PuNi2Si2 [I4/mmm], neutral Pu vacancy, 40-atom cell by DFT-PBEsol → density of states within about 0.4 eV of the Fermi level 1.601 states/eV per atom, spin polarisation near the Fermi level 5.52 %, net spin moment of the cell 6.189 μB, largest spin moment on one atom 4.707 μB
CaSc2Pt3 [P4/mmm], Ni substituting for Pt (14-fold site), 1 in 12 by BEEF-vdW → density of states within about 0.4 eV of the Fermi level 0.546 states/eV per atom
ordered Mg0.5Zn0.5Ni2 [No. 216], Zn-site Ga, 1 in 4 by DFT-r2SCAN → density of states within about 0.4 eV of the Fermi level 0.915 states/eV per atom
VCrB2 [Amm2], Ti substituting for V, 1 in 7 by DFT-r2SCAN → density of states within about 0.4 eV of the Fermi level 0.475 states/eV per atom
FeCoN2 [No. 115] by DFT-r2SCAN → density of states within about 0.4 eV of the Fermi level 0.599 states/eV per atom, energy of mixing from CoN and FeN in the F-43m structure -18.42 meV/atom
La4Ni3Pb4 [R3], neutral Ni-on-La antisite (7-fold site), 33-atom cell by DFT-r2SCAN → density of states within about 0.4 eV of the Fermi level 0.665 states/eV per atom
W2Rh9Zn [No. 123] by DFT-HSE06 → density of states within about 0.4 eV of the Fermi level 0.479 states/eV per atom
MgAgBi [No. 129] by DFT-PBEsol → density of states within about 0.4 eV of the Fermi level 0.241 states/eV per atom